| formula | symmetry | theory | result |
|---|---|---|---|
| SrAlSi2 | P-3m1 | DFT-r2SCAN | mean atomic volume 22.9 Å³/atom |
| La4B2N5 | C2/m | r2SCAN+rVV10 | transport spin polarisation P_t (negative for minority spin) 0.0 %; square root of the Fermi-surface average of v_F² 4.56 10⁵ m/s; ω_p,min over all directions 1.07 eV; ρ × λ 56.9 10⁻¹⁶ Ω m²; ρ × λ (best axis) 29.1 10⁻¹⁶ Ω m²; resistivity × electron MFP, worst axis 175.5 10⁻¹⁶ Ω m² |